Simulation summary

[PBEsol] cubic titanium(III) nitride in Fm-3m, cubic, A step, running along a close-packed direction and exposing a square microfacet, on N-terminated (111) terraces, single-height unreconstructed steps separated by 12.0 Å terraces on (223), edge termination ranked second in stability by PBEsol at the centre of the chemical potential window, lowest coordination number 3 on Ti, 1.3 N atoms missing per period with respect to bulk and terraces (remark: such dipoles came out smaller than the few measured ones): electric dipole moment of one repeat length of step (positive for work function change ΔΦ < 0) = 2.105 D
[HSE06 on r2SCAN geometries] amorphous indium gallium zinc oxide with an atomic ratio of In:Ga:Zn = 10:1:1, In atom (bonded to 6 O; 3.84 Å from the defect) at an O vacancy (charge 0; the missing O was bonded to 3 In; nearest metals In at 1.3 Å, In at 1.9 Å, In at 2.5 Å, In at 3.6 Å and In at 3.6 Å) (remark: such values missed their lab check, which had only other elements; a learned potential made the glass; includes a lasting rearrangement of the glass): ¹¹⁵In C_Q = 245 MHz